Simulation summary

Mg2Ga2S2Se3 in P-3m1 by rev-vdW-DF2 => m_e* 0.13 m_e
beta-PtAl by PET-OMat-S (machine-learned potential) => atomic volume 14.8 Å³/atom
LiNi5 in R32 by MACE-MPA-0 (machine-learned potential) => formation energy per atom 0.00 eV per atom
Cs2Cu2Cd2Se3S in Cm, +1.5% uniaxial strain along [100] by GGA-PBEsol => energy relative to the unstrained structure 0.430 meV/atom, uniaxial stress (tension positive) 0.329 GPa
MoRuCo in Amm2, -1% biaxial strain in the (001) plane by r²SCAN => lattice parameter a 4.182 Å, b-axis lattice constant 2.643 Å, length of lattice vector c 13.98 Å, mass per unit volume 11.00 g/cm3, avg. NN distance r_NN 2.568 Å, minimum first-shell coordination distance d_min of Mo 2.560 Å
Ca2ZrO2Se2 in I4/mmm by r²SCAN => atomic volume 19.2 Å³/atom
PdIn3Bi3 in I4mm by HSE (remark: doubtful) => D(E) averaged from about 0.2 eV below to about 0.2 eV above E_F 0.409 states/eV per atom
Nb2MoSe6 in C2/m by rev-vdW-DF2 (remark: doubtful: it includes the strain energy of another functional's geometry) => formation energy per atom -0.74 eV per atom